Computed values

Within DFT (r2SCAN), CdGaTaO$_{5}$ [C2/c] is found to have a distance to the next valence band of 0.03 eV.

Within r2SCAN shifted to the HSE06 gap, RbHg$_{2}$InF$_{8}$ [P$\bar{1}$] is found to have a refractive index at 589 nm (at 37° from a) of 1.55, a refractive index at 589 nm (at 46° from b) of 1.58 and a refractive index at 589 nm (at 42° from c) of 1.64.

stumpflite (PtSb) was studied in DFT (r2SCAN), where its bulk modulus equals 137 GPa.

Within DFT (r2SCAN), HfZrP2S2 [Imm2] is found to have a permittivity at 633 nm (ε1) of 13 and a permittivity at 633 nm (ε2) of 4.1.

Ca$_{2}$Fe$_{2}$O$_{5}$ [Fmmm] was studied in r2SCAN+U, where its electrons per atom (filled shells, Fe 3d) equals 5.7, its band centre from the valence band top (filled shells, Fe 3d) equals -5.78 eV, its electrons per atom (filled shells, O 2p) equals 5.3 and its band centre from the valence band top (filled shells, O 2p) equals -2.89 eV.

Within r2SCAN+rVV10, LiTlHgS$_{2}$ [C2/m] is found to have a formation energy of -0.63 eV per atom.

PtTi$_{2}$Te$_{6}$ [P$\bar{3}$1m] was studied in r2SCAN+rVV10, where its unscreened plasma energy of free electrons equals 1.54 eV, its least unscreened plasma energy over polarisations equals 0.27 eV, its lowest plasmon equals 17.54 eV, its sunlight absorbed by an opaque piece equals 56 %, its daylight through a 10 nm film equals 33 % and its width of hyperbolic range equals 0.00 eV.

Within r2SCAN+rVV10, ordered Hg$_{0.2}$Cd$_{0.8}$Po [R3m] is found to have a volume of 37.8 Å³ per atom.

Within DFT (r2SCAN), β-CdUO$_{4}$ is found to have an elastic constant (C11) of 233 GPa, an elastic constant (C12) of 46.5 GPa, an elastic constant (C13) of 94.9 GPa, an elastic constant (C22) of 181 GPa, an elastic constant (C23) of 118 GPa and an elastic constant (C33) of 356 GPa.

CaFe2(P2O7)2 [P-1] was studied in r2SCAN+U, where its mean Bader basin volume (Ca) equals 13.3 Å³, its mean Bader basin volume (Fe) equals 7.5 Å³, its mean Bader basin volume (P) equals 2.8 Å³ and its mean Bader basin volume (O) equals 15.2 Å³.

Within hybrid DFT (HSE06), La5Cu5O13 [P4/m] is found to have a computed band gap of 0.63 eV.

Within r2SCAN+U, Ba$_{2}$LaTi$_{3}$O$_{9}$ [Cmmm] is found to have a bulk modulus of 185 GPa.